Relaxed structures from a DFT study of the reaction Si-H* + CoCp(CO)2 → Si-Co(CO)2* + CpH (ligand exchange on a hydrogen-ended surface) on Si(100)-(2×1), with one H on each dimer atom

They can include metastable forms and reference structures, such as a clean host or a free molecule. Learned potentials proposed many of the starting structures, and made any amorphous part.

A slab (C7CoH29O2Si56), relaxed in r2SCAN+rVV10 with the first 32 atoms held:
95
Lattice="10.8715 0 0 0 10.8715 0 0 0 27.5" pbc="T T F"
H 0.806 0.806 6.005
H 6.239 0.804 6
H 1.912 1.912 6.005
H 7.35 1.914 6
H 3.524 3.524 6.005
H 8.957 3.522 6
H 4.63 4.63 6.005
H 10.068 4.632 6
H 0.804 6.239 6
H 6.242 6.242 6.005
H 7.348 7.348 6.005
H 1.914 7.35 6
H 3.522 8.957 6
H 8.959 8.959 6.005
H 4.632 10.068 6
H 10.066 10.066 6.005
Si 0 0 6.928
Si 5.436 0 6.928
Si 2.718 2.718 6.928
Si 8.154 2.718 6.928
Si 0 5.436 6.928
Si 5.436 5.436 6.928
Si 2.718 8.154 6.928
Si 8.154 8.154 6.928
Si 4.077 1.359 8.287
Si 9.513 1.359 8.287
Si 1.359 4.077 8.287
Si 6.795 4.077 8.287
Si 4.077 6.795 8.287
Si 9.513 6.795 8.287
Si 1.359 9.513 8.287
Si 6.795 9.513 8.287
Si 8.131 0.024 9.644
Si 5.46 2.694 9.644
Si 10.847 2.741 9.643
Si 8.177 5.411 9.643
Si 2.695 5.458 9.644
Si 0.022 8.131 9.644
Si 5.413 8.177 9.642
Si 2.741 10.849 9.642
Si 1.357 1.358 10.916
Si 4.079 4.077 10.918
Si 6.794 6.793 10.915
Si 9.513 9.515 10.919
Si 6.798 1.362 11.087
Si 9.509 4.072 11.085
Si 1.357 6.793 11.083
Si 4.079 9.515 11.081
Si 10.87 0.004 12.236
Si 2.715 2.718 12.23
Si 5.44 5.433 12.234
Si 8.154 8.151 12.23
Si 5.439 0.003 12.484
Si 8.154 2.717 12.498
Si 10.867 5.431 12.48
Si 2.719 8.156 12.477
Si 9.592 1.282 13.74
Si 4 1.437 13.722
Si 1.429 3.997 13.721
Si 6.72 4.157 13.737
Si 4.151 6.721 13.715
Si 9.433 6.865 13.72
Si 6.874 9.436 13.723
Si 1.287 9.588 13.719
Si 2.213 0.505 14.941
Si 4.912 3.241 14.933
Si 3.212 4.939 14.931
Si 5.938 7.648 14.936
Si 10.375 8.648 14.932
Si 8.676 10.346 14.939
Si 0.513 2.209 14.954
Si 7.644 5.951 14.952
H 2.597 0.122 16.334
H 5.259 2.881 16.338
H 2.84 5.313 16.329
H 5.548 8.027 16.328
H 10.749 8.272 16.329
H 8.315 10.688 16.345
H 0.161 2.587 16.353
H 8.02 5.6 16.352
H 5.531 0.118 16.64
O 8.122 2.727 16.69
C 7.624 2.131 17.543
C 5.57 0.124 17.72
H 4.172 1.8 18.247
H 6.978 9.316 18.177
C 6.337 10.109 18.528
C 4.841 1.021 18.574
Co 6.916 1.226 18.811
C 5.201 0.726 19.899
C 6.14 10.504 19.872
C 8.048 1.821 19.954
O 8.814 2.215 20.716
H 6.613 10.066 20.737
H 4.863 1.24 20.784

A slab (C7CoH29O2Si56), relaxed in r2SCAN+rVV10 with the first 32 atoms held:
95
Lattice="10.8715 0 0 0 10.8715 0 0 0 27.5" pbc="T T F"
H 0.806 0.806 6.005
H 6.239 0.804 6
H 1.912 1.912 6.005
H 7.35 1.914 6
H 3.524 3.524 6.005
H 8.957 3.522 6
H 4.63 4.63 6.005
H 10.068 4.632 6
H 0.804 6.239 6
H 6.242 6.242 6.005
H 7.348 7.348 6.005
H 1.914 7.35 6
H 3.522 8.957 6
H 8.959 8.959 6.005
H 4.632 10.068 6
H 10.066 10.066 6.005
Si 0 0 6.928
Si 5.436 0 6.928
Si 2.718 2.718 6.928
Si 8.154 2.718 6.928
Si 0 5.436 6.928
Si 5.436 5.436 6.928
Si 2.718 8.154 6.928
Si 8.154 8.154 6.928
Si 4.077 1.359 8.287
Si 9.513 1.359 8.287
Si 1.359 4.077 8.287
Si 6.795 4.077 8.287
Si 4.077 6.795 8.287
Si 9.513 6.795 8.287
Si 1.359 9.513 8.287
Si 6.795 9.513 8.287
Si 8.132 0.023 9.644
Si 5.464 2.692 9.641
Si 10.846 2.741 9.644
Si 8.175 5.413 9.644
Si 2.694 5.46 9.641
Si 0.023 8.132 9.642
Si 5.413 8.177 9.644
Si 2.739 10.849 9.646
Si 1.349 1.355 10.921
Si 4.08 4.076 10.907
Si 6.796 6.796 10.919
Si 9.513 9.512 10.919
Si 6.799 1.359 11.087
Si 9.508 4.075 11.085
Si 1.357 6.796 11.08
Si 4.082 9.516 11.085
Si 2.722 2.716 12.216
Si 5.434 5.434 12.227
Si 8.161 8.151 12.236
Si 10.86 10.868 12.249
Si 8.151 2.719 12.496
Si 10.867 5.436 12.477
Si 2.716 8.157 12.476
Si 5.451 10.866 12.49
Si 4.003 1.433 13.708
Si 1.442 4.005 13.699
Si 6.71 4.157 13.731
Si 4.154 6.726 13.71
Si 9.436 6.865 13.73
Si 6.907 9.447 13.736
Si 1.282 9.581 13.727
Si 9.581 1.285 13.752
Si 2.223 0.501 14.93
Si 0.534 2.212 14.918
Si 4.9 3.235 14.93
Si 3.213 4.944 14.926
Si 5.938 7.658 14.929
Si 10.359 8.659 14.941
Si 7.638 5.947 14.951
Si 8.656 10.393 15.038
H 7.173 0.05 16.241
H 2.608 0.139 16.327
H 0.208 2.596 16.319
H 7.589 2.571 16.32
H 5.234 2.864 16.335
H 2.83 5.314 16.321
H 8.01 5.564 16.345
H 5.527 8.036 16.313
H 10.75 8.27 16.331
Co 8.309 0.133 17.209
C 7.91 2.218 17.29
C 8.046 9.35 17.614
H 9.696 3.533 17.669
C 9.971 0.22 17.861
O 7.873 8.266 17.945
H 6.084 1.147 18.048
C 8.938 2.882 18.077
O 0.188 0.175 18.202
C 7.087 1.507 18.221
C 8.801 2.518 19.398
C 7.701 1.628 19.488
H 9.467 2.782 20.206
H 7.359 1.136 20.389

A slab (C7CoH29O2Si56), relaxed in r2SCAN+rVV10 with the first 32 atoms held:
95
Lattice="10.8715 0 0 0 10.8715 0 0 0 27.5" pbc="T T F"
H 0.806 0.806 6.005
H 6.239 0.804 6
H 1.912 1.912 6.005
H 7.35 1.914 6
H 3.524 3.524 6.005
H 8.957 3.522 6
H 4.63 4.63 6.005
H 10.068 4.632 6
H 0.804 6.239 6
H 6.242 6.242 6.005
H 7.348 7.348 6.005
H 1.914 7.35 6
H 3.522 8.957 6
H 8.959 8.959 6.005
H 4.632 10.068 6
H 10.066 10.066 6.005
Si 0 0 6.928
Si 5.436 0 6.928
Si 2.718 2.718 6.928
Si 8.154 2.718 6.928
Si 0 5.436 6.928
Si 5.436 5.436 6.928
Si 2.718 8.154 6.928
Si 8.154 8.154 6.928
Si 4.077 1.359 8.287
Si 9.513 1.359 8.287
Si 1.359 4.077 8.287
Si 6.795 4.077 8.287
Si 4.077 6.795 8.287
Si 9.513 6.795 8.287
Si 1.359 9.513 8.287
Si 6.795 9.513 8.287
Si 8.131 0.022 9.644
Si 5.462 2.69 9.641
Si 10.848 2.741 9.644
Si 8.176 5.414 9.646
Si 2.694 5.46 9.641
Si 0.021 8.131 9.642
Si 5.413 8.18 9.644
Si 2.74 10.85 9.644
Si 1.357 1.357 10.92
Si 4.078 4.073 10.907
Si 6.799 6.805 10.921
Si 9.514 9.513 10.919
Si 6.794 1.355 11.087
Si 9.509 4.072 11.085
Si 1.358 6.797 11.08
Si 4.078 9.517 11.085
Si 2.719 2.72 12.227
Si 5.438 5.432 12.216
Si 8.157 8.166 12.248
Si 0.002 10.864 12.237
Si 5.434 0.002 12.496
Si 8.158 2.702 12.489
Si 10.868 5.438 12.475
Si 2.717 8.16 12.478
Si 9.576 1.246 13.737
Si 3.996 1.444 13.731
Si 1.427 4 13.709
Si 6.72 4.15 13.708
Si 4.149 6.713 13.699
Si 9.444 6.873 13.726
Si 1.287 9.59 13.733
Si 6.869 9.445 13.752
Si 0.495 2.216 14.929
Si 4.918 3.255 14.929
Si 3.208 4.941 14.924
Si 7.654 5.929 14.929
Si 5.944 7.618 14.915
Si 10.363 8.668 14.943
Si 2.205 0.517 14.952
Si 8.629 10.371 15.042
H 8.097 0.991 16.241
H 2.589 0.148 16.348
H 5.592 0.563 16.284
H 0.118 2.63 16.312
H 5.287 2.922 16.335
H 2.839 5.324 16.32
H 8.014 5.547 16.326
H 5.564 7.94 16.318
H 10.751 8.275 16.333
Co 8.01 10.729 17.209
C 5.928 0.242 17.261
C 9.663 0.118 17.621
H 4.61 9.324 17.608
C 7.919 9.077 17.885
O 10.746 0.292 17.954
H 6.978 2.07 18.042
C 5.245 10.087 18.031
C 6.612 1.068 18.209
O 7.96 7.992 18.24
C 5.571 10.228 19.362
C 6.451 0.462 19.475
H 5.286 9.562 20.163
H 6.911 0.812 20.39

A slab (C7CoH29O2Si56), relaxed in r2SCAN+rVV10 with the first 32 atoms held:
95
Lattice="10.8715 0 0 0 10.8715 0 0 0 27.5" pbc="T T F"
H 0.806 0.806 6.006
H 6.239 0.804 6
H 1.912 1.912 6.006
H 7.35 1.914 6
H 3.524 3.524 6.006
H 8.957 3.522 6
H 4.63 4.63 6.006
H 10.068 4.632 6
H 0.804 6.239 6
H 6.242 6.242 6.006
H 7.348 7.348 6.006
H 1.914 7.35 6
H 3.522 8.957 6
H 8.959 8.959 6.006
H 4.632 10.068 6
H 10.066 10.066 6.006
Si 0 0 6.928
Si 5.436 0 6.928
Si 2.718 2.718 6.928
Si 8.154 2.718 6.928
Si 0 5.436 6.928
Si 5.436 5.436 6.928
Si 2.718 8.154 6.928
Si 8.154 8.154 6.928
Si 4.077 1.359 8.287
Si 9.513 1.359 8.287
Si 1.359 4.077 8.287
Si 6.795 4.077 8.287
Si 4.077 6.795 8.287
Si 9.513 6.795 8.287
Si 1.359 9.513 8.287
Si 6.795 9.513 8.287
Si 8.13 0.024 9.645
Si 5.459 2.694 9.645
Si 10.848 2.741 9.643
Si 8.176 5.413 9.643
Si 2.696 5.459 9.644
Si 0.023 8.132 9.644
Si 5.413 8.179 9.643
Si 2.742 10.849 9.643
Si 1.36 1.36 10.916
Si 4.077 4.075 10.919
Si 6.795 6.796 10.916
Si 9.511 9.513 10.919
Si 6.791 1.356 11.088
Si 9.51 4.075 11.082
Si 1.361 6.797 11.083
Si 4.081 9.517 11.085
Si 0.002 0 12.23
Si 2.72 2.714 12.235
Si 5.436 5.438 12.23
Si 8.149 8.156 12.235
Si 5.436 0.001 12.498
Si 8.151 2.715 12.485
Si 10.87 5.434 12.477
Si 2.722 8.159 12.481
Si 9.589 1.28 13.723
Si 3.997 1.435 13.738
Si 1.431 4.002 13.717
Si 6.715 4.154 13.723
Si 4.157 6.725 13.721
Si 9.437 6.867 13.717
Si 6.87 9.433 13.739
Si 1.289 9.593 13.721
Si 0.505 2.215 14.939
Si 4.911 3.244 14.936
Si 3.213 4.943 14.931
Si 7.65 5.941 14.939
Si 10.378 8.65 14.932
Si 8.678 10.348 14.936
Si 2.204 0.51 14.954
Si 5.945 7.64 14.953
H 0.124 2.601 16.332
H 5.268 2.901 16.342
H 2.839 5.317 16.328
H 8.037 5.561 16.331
H 10.752 8.276 16.329
H 8.335 10.707 16.342
H 2.556 0.133 16.353
H 5.568 7.991 16.353
H 8.015 2.619 16.615
O 5.457 0.012 16.675
C 5.995 0.567 17.532
C 8.003 2.604 17.695
H 9.55 1.054 18.179
H 6.47 4.162 18.194
C 8.823 1.771 18.523
C 7.184 3.427 18.529
Co 6.782 1.392 18.808
C 8.462 2.03 19.859
C 7.445 3.053 19.863
C 5.872 0.555 19.999
H 8.858 1.537 20.733
H 6.961 3.45 20.741
O 5.261 10.863 20.793

A slab (C2CoH23O2Si56), relaxed in r2SCAN+rVV10 with the first 32 atoms held:
84
Lattice="10.8715 0 0 0 10.8715 0 0 0 27.5" pbc="T T F"
H 0.806 0.806 6.006
H 6.239 0.804 6
H 1.912 1.912 6.006
H 7.35 1.914 6
H 3.524 3.524 6.006
H 8.957 3.522 6
H 4.63 4.63 6.006
H 10.068 4.632 6
H 0.804 6.239 6
H 6.242 6.242 6.006
H 7.348 7.348 6.006
H 1.914 7.35 6
H 3.522 8.957 6
H 8.959 8.959 6.006
H 4.632 10.068 6
H 10.066 10.066 6.006
Si 0 0 6.928
Si 5.436 0 6.928
Si 2.718 2.718 6.928
Si 8.154 2.718 6.928
Si 0 5.436 6.928
Si 5.436 5.436 6.928
Si 2.718 8.154 6.928
Si 8.154 8.154 6.928
Si 4.077 1.359 8.287
Si 9.513 1.359 8.287
Si 1.359 4.077 8.287
Si 6.795 4.077 8.287
Si 4.077 6.795 8.287
Si 9.513 6.795 8.287
Si 1.359 9.513 8.287
Si 6.795 9.513 8.287
Si 8.134 0.016 9.642
Si 5.457 2.708 9.641
Si 10.849 2.739 9.644
Si 8.179 5.407 9.647
Si 2.697 5.459 9.643
Si 0.025 8.131 9.649
Si 5.42 8.176 9.639
Si 2.723 10.855 9.642
Si 1.343 1.36 10.938
Si 4.077 4.086 10.928
Si 6.803 6.797 10.921
Si 9.512 9.509 10.931
Si 6.798 1.366 11.059
Si 9.514 4.062 11.089
Si 1.368 6.792 11.086
Si 4.072 9.518 11.053
Si 2.724 2.713 12.241
Si 5.445 5.449 12.243
Si 8.183 8.124 12.255
Si 10.851 10.867 12.267
Si 5.407 0.033 12.429
Si 8.159 2.683 12.488
Si 0.014 5.417 12.477
Si 2.745 8.159 12.469
Si 6.833 9.481 13.641
Si 4.009 1.441 13.742
Si 1.44 3.991 13.728
Si 6.726 4.126 13.698
Si 9.474 6.841 13.738
Si 1.322 9.588 13.704
Si 9.552 1.254 13.805
Si 4.169 6.747 13.753
Si 4.935 3.249 14.939
Si 3.228 4.94 14.942
Si 7.687 5.869 14.926
Si 6.068 7.616 14.857
Si 10.449 8.627 14.923
Si 8.665 10.228 14.935
Si 2.223 0.497 14.951
Si 0.515 2.199 14.963
Co 6.864 9.415 16.015
H 2.591 0.103 16.341
H 5.326 2.938 16.338
H 2.85 5.301 16.34
H 8.014 5.529 16.341
H 10.831 8.259 16.316
H 5.644 8.398 16.268
H 0.172 2.59 16.361
C 5.953 10.75 16.716
C 7.903 8.709 17.214
O 5.383 0.645 17.35
O 8.544 8.278 18.064

A slab (C2CoH23O2Si56, net moment 2 μB), relaxed in r2SCAN+rVV10 with the first 32 atoms held:
84
Lattice="10.8715 0 0 0 10.8715 0 0 0 27.5" pbc="T T F"
H 0.806 0.806 6.006
H 6.239 0.804 6
H 1.912 1.912 6.006
H 7.35 1.914 6
H 3.524 3.524 6.006
H 8.957 3.522 6
H 4.63 4.63 6.006
H 10.068 4.632 6
H 0.804 6.239 6
H 6.242 6.242 6.006
H 7.348 7.348 6.006
H 1.914 7.35 6
H 3.522 8.957 6
H 8.959 8.959 6.006
H 4.632 10.068 6
H 10.066 10.066 6.006
Si 0 0 6.928
Si 5.436 0 6.928
Si 2.718 2.718 6.928
Si 8.154 2.718 6.928
Si 0 5.436 6.928
Si 5.436 5.436 6.928
Si 2.718 8.154 6.928
Si 8.154 8.154 6.928
Si 4.077 1.359 8.287
Si 9.513 1.359 8.287
Si 1.359 4.077 8.287
Si 6.795 4.077 8.287
Si 4.077 6.795 8.287
Si 9.513 6.795 8.287
Si 1.359 9.513 8.287
Si 6.795 9.513 8.287
Si 8.13 0.022 9.644
Si 5.458 2.699 9.643
Si 10.851 2.738 9.645
Si 8.179 5.406 9.644
Si 2.696 5.459 9.642
Si 0.023 8.134 9.643
Si 5.415 8.178 9.642
Si 2.735 10.852 9.645
Si 1.354 1.358 10.931
Si 4.073 4.076 10.921
Si 6.798 6.794 10.914
Si 9.518 9.518 10.921
Si 6.793 1.362 11.079
Si 9.512 4.066 11.087
Si 1.36 6.795 11.079
Si 4.08 9.519 11.076
Si 2.722 2.713 12.24
Si 5.433 5.444 12.23
Si 8.178 8.134 12.225
Si 10.853 0.009 12.254
Si 5.428 0.013 12.478
Si 8.153 2.702 12.493
Si 0.007 5.426 12.473
Si 2.712 8.172 12.472
Si 4.003 1.441 13.747
Si 1.43 3.993 13.724
Si 6.712 4.148 13.71
Si 4.122 6.722 13.716
Si 9.466 6.869 13.721
Si 6.912 9.47 13.669
Si 1.286 9.602 13.722
Si 9.555 1.257 13.771
Si 5.984 7.613 14.822
Si 4.926 3.249 14.947
Si 3.211 4.933 14.947
Si 7.677 5.922 14.915
Si 10.376 8.667 14.934
Si 2.204 0.513 14.953
Si 0.493 2.212 14.952
Si 8.667 10.356 15.053
Co 6.921 9.367 16.196
H 2.569 0.124 16.346
H 0.142 2.604 16.35
H 5.317 2.921 16.345
H 2.835 5.319 16.338
H 7.998 5.595 16.335
H 5.719 8.126 16.301
H 10.775 8.247 16.311
C 5.906 10.642 16.934
O 5.306 0.573 17.483
C 7.841 8.879 17.652
O 8.48 8.622 18.563

A slab (C2CoH23O2Si56), relaxed in r2SCAN+rVV10 with the first 32 atoms held:
84
Lattice="10.8715 0 0 0 10.8715 0 0 0 27.5" pbc="T T F"
H 0.806 0.806 6.005
H 6.239 0.804 6
H 1.912 1.912 6.005
H 7.35 1.914 6
H 3.524 3.524 6.005
H 8.957 3.522 6
H 4.63 4.63 6.005
H 10.068 4.632 6
H 0.804 6.239 6
H 6.242 6.242 6.005
H 7.348 7.348 6.005
H 1.914 7.35 6
H 3.522 8.957 6
H 8.959 8.959 6.005
H 4.632 10.068 6
H 10.066 10.066 6.005
Si 0 0 6.928
Si 5.436 0 6.928
Si 2.718 2.718 6.928
Si 8.154 2.718 6.928
Si 0 5.436 6.928
Si 5.436 5.436 6.928
Si 2.718 8.154 6.928
Si 8.154 8.154 6.928
Si 4.077 1.359 8.287
Si 9.513 1.359 8.287
Si 1.359 4.077 8.287
Si 6.795 4.077 8.287
Si 4.077 6.795 8.287
Si 9.513 6.795 8.287
Si 1.359 9.513 8.287
Si 6.795 9.513 8.287
Si 8.138 0.019 9.642
Si 5.446 2.697 9.64
Si 10.85 2.733 9.639
Si 8.17 5.431 9.642
Si 2.695 5.457 9.643
Si 0.023 8.129 9.649
Si 5.415 8.176 9.644
Si 2.747 10.846 9.647
Si 1.357 1.35 10.921
Si 4.068 4.077 10.928
Si 6.794 6.811 10.938
Si 9.517 9.513 10.931
Si 6.787 1.355 11.058
Si 9.508 4.082 11.053
Si 1.362 6.786 11.085
Si 4.093 9.512 11.089
Si 2.704 2.708 12.244
Si 5.44 5.43 12.241
Si 8.158 8.174 12.268
Si 0.03 10.842 12.255
Si 8.12 2.747 12.427
Si 10.867 5.408 12.469
Si 2.737 8.14 12.477
Si 5.471 10.866 12.489
Si 9.544 1.321 13.638
Si 4.027 1.427 13.699
Si 6.714 4.144 13.741
Si 4.163 6.714 13.729
Si 9.438 6.831 13.704
Si 1.313 9.551 13.738
Si 1.407 3.985 13.754
Si 6.9 9.472 13.806
Si 2.284 0.467 14.928
Si 0.536 2.087 14.858
Si 4.906 3.219 14.939
Si 3.215 4.926 14.943
Si 10.399 8.576 14.923
Si 8.799 10.36 14.934
Si 7.657 5.929 14.952
Si 5.955 7.638 14.963
Co 9.608 1.292 16.015
H 2.625 0.14 16.342
H 10.613 2.521 16.263
H 5.219 2.83 16.338
H 2.854 5.303 16.341
H 8.051 5.56 16.341
H 10.766 8.196 16.316
H 5.563 7.98 16.362
C 8.271 2.192 16.726
C 10.32 0.256 17.213
O 7.502 2.75 17.37
O 10.756 10.489 18.062

A slab (C2CoH23O2Si56, net moment 2 μB), relaxed in r2SCAN+rVV10 with the first 32 atoms held:
84
Lattice="10.8715 0 0 0 10.8715 0 0 0 27.5" pbc="T T F"
H 0.806 0.806 6.005
H 6.239 0.804 6
H 1.912 1.912 6.005
H 7.35 1.914 6
H 3.524 3.524 6.005
H 8.957 3.522 6
H 4.63 4.63 6.005
H 10.068 4.632 6
H 0.804 6.239 6
H 6.242 6.242 6.005
H 7.348 7.348 6.005
H 1.914 7.35 6
H 3.522 8.957 6
H 8.959 8.959 6.005
H 4.632 10.068 6
H 10.066 10.066 6.005
Si 0 0 6.928
Si 5.436 0 6.928
Si 2.718 2.718 6.928
Si 8.154 2.718 6.928
Si 0 5.436 6.928
Si 5.436 5.436 6.928
Si 2.718 8.154 6.928
Si 8.154 8.154 6.928
Si 4.077 1.359 8.287
Si 9.513 1.359 8.287
Si 1.359 4.077 8.287
Si 6.795 4.077 8.287
Si 4.077 6.795 8.287
Si 9.513 6.795 8.287
Si 1.359 9.513 8.287
Si 6.795 9.513 8.287
Si 8.132 0.024 9.643
Si 5.455 2.696 9.643
Si 10.848 2.739 9.642
Si 8.173 5.418 9.645
Si 2.695 5.458 9.642
Si 0.02 8.131 9.642
Si 5.416 8.174 9.644
Si 2.748 10.847 9.644
Si 1.36 1.356 10.914
Si 4.077 4.081 10.921
Si 6.795 6.8 10.93
Si 9.507 9.508 10.92
Si 6.792 1.361 11.079
Si 9.506 4.074 11.076
Si 1.359 6.794 11.079
Si 4.088 9.513 11.087
Si 2.709 2.72 12.23
Si 5.44 5.432 12.24
Si 0.02 10.847 12.225
Si 8.145 8.173 12.253
Si 5.452 0.001 12.492
Si 8.14 2.726 12.478
Si 10.853 5.442 12.472
Si 2.727 8.146 12.472
Si 9.556 1.242 13.669
Si 4.006 1.442 13.709
Si 1.431 4.032 13.716
Si 6.713 4.151 13.747
Si 4.161 6.724 13.723
Si 9.424 6.868 13.721
Si 1.285 9.559 13.72
Si 6.897 9.471 13.77
Si 0.541 2.169 14.822
Si 2.232 0.476 14.913
Si 4.905 3.228 14.947
Si 3.221 4.943 14.946
Si 10.359 8.649 14.933
Si 7.64 5.951 14.953
Si 5.941 7.661 14.952
Si 8.67 10.357 15.053
Co 9.658 1.233 16.194
H 2.559 0.155 16.334
H 0.033 2.427 16.303
H 5.232 2.836 16.345
H 2.835 5.319 16.338
H 8.03 5.587 16.346
H 5.55 8.012 16.349
H 10.778 8.25 16.31
C 8.387 2.259 16.923
O 7.586 2.868 17.465
C 10.132 0.314 17.655
O 10.377 10.549 18.572
